## 5-layer stack of MoS2 in AbA CaC AcA BaB AbA stacking, stacking listed bottom to top, anions in uppercase
optB86b-vdW results
remark: not checked against measurements
calculated band gap: 0.96 eV

## amorphous InGaZnO_x (In/Ga/Zn molar ratio 5/1/6), Ga atom (bonded to 4 O at 1.79 to 1.90 Å), sample 2, generated by quenching, no defect introduced
r²SCAN with semicore states results
remark: such values missed their lab check; a learned potential made the glass
quadrupole coupling C_Q of ⁷¹Ga: 20.5 MHz

## dehydrated amorphous SiO<sub>2</sub> with strained, exposed Si sites and 1.4 free OH/nm², C atom (in C3H8N; bonded to 3 H and N; one of 2 alike) of reacted Hf(NEtMe)4 (split into C6H16HfN2 (on O and Si) and 2 × C3H8N (on Si)), adsorption density 0.69 nm⁻²
PBEsol ΔSCF on r²SCAN+rVV10 geometries results
remark: not checked against measurements; one small patch, and a learned potential made the glass; the surface is metastable, as it has a lower form; other products may be lower
core-level C 1s binding-energy shift (relative to C bonded to 3 H and N in gaseous Hf(NEtMe)4): 0.11 eV

## monoclinic HfO2 (P21/c), interstitial B, net spin 0 μB at charge +1 and 1 μB at charge 0
HISS results
remark: one charge is never the lowest (negative U)
mass-weighted displacement ΔQ between the charge states (+1/0): 2.68 amu^½ Å
largest displacement of an atom between the charge states (+1/0): 0.24 Å

## [VO<sub>2</sub>F(OH)]⁻ dissolved in water, tetrahedral coordination, spin singlet
B3LYP-D4/C-PCM with no outer waters results
bond length from V to F: 1.808 Å
bond length from V to oxo: 1.625 Å
bond length from V to hydroxide: 1.813 Å

## the gas-phase reaction SiH3N(C(CH3)(NCH3))(CH3) → CH3NC(CH3)NCH2 + SiH4
RPBE//PBE0-D3(BJ) results
remark: not checked against measurements
reaction enthalpy at 298 K: 126.9 kJ/mol

## pristine AlN(10-10), C atom (bonded to H and 2 C; C-C 1.39 Å) of intact adsorbed pyridine, adsorption density 1.08 nm⁻²
r²SCAN ΔSCF on r²SCAN+rVV10 geometries results
remark: not checked against measurements
initial-state part of the C 1s shift (relative to C bonded to H and 2 C in gaseous pyridine, 1.39 and 1.39 Å from its heavy neighbours): 1.64 eV

## Zn/1H-MoS<sub>2</sub> free-standing monolayer with a four-S vacancy cluster made of two adjacent empty columns (one Zn atom), at the site where it adsorbs
r²SCAN+rVV10 results
remark: this method missed its lab check
distance from the sheet's mid-plane: 1.73 Å

## Fe_Hf in free-standing monolayer 1T-HfS<sub>2</sub>
HSE06 results
remark: a hybrid suits the metal reservoir poorly; a lower bound, as the guest's own compounds aren't counted; not checked against measurements
formation energy when neutral (Hf-rich, with Fe from bcc Fe): 5.16 eV
formation energy when neutral (S-rich, with Fe from bcc Fe): -0.15 eV

## (Ca, Zr)-codoped w-AlN with Ca on 8.33% and Zr on 8.33% of cation sites, (0001) growth plane, +2% biaxial strain, one quasi-random Al<sub>40</sub>Ca<sub>4</sub>Zr<sub>4</sub>N<sub>48</sub> simulation cell, free of domain walls
LDA results
remark: not checked against measurements
elastic constant C11: 299 GPa
elastic constant C12: 125 GPa
elastic constant C13: 118 GPa
elastic constant C33: 225 GPa
elastic constant C44: 105 GPa

## the reaction CH3CHCHC(CH3)O* → CH3CCHC(CH3)O* + H* on Al-terminated RuAl(100)
rev-vdW-DF2 results
C-H distance in the transition state (breaking bond): 1.83 Å
magnitude of the transition state's imaginary frequency (rigid slab): 689 cm-1
net Bader charge on the adsorbate in the transition state: -1.76 e
zero-point correction to the forward barrier: -0.16 eV

## hydrogen interstitial (H_i) in amorphous Ga-Zn oxide with Ga:Zn = 1:1, average over samples
r²SCAN + transition-state theory results
remark: a learned potential made the glass; the activation energy is too high, to judge by measurements
log10 of the defect's diffusivity in cm²/s (at 100 °C, Fermi level at the conduction band minimum, with trapping at charge -1): -16.7
log10 of the defect's diffusivity in cm²/s (at 200 °C, Fermi level at the conduction band minimum, with trapping at charge -1): -13.5
log10 of the defect's diffusivity in cm²/s (at 300 °C, Fermi level at the conduction band minimum, with trapping at charge -1): -11.4
log10 of the defect's diffusivity in cm²/s (at 400 °C, Fermi level at the conduction band minimum, with trapping at charge -1): -9.9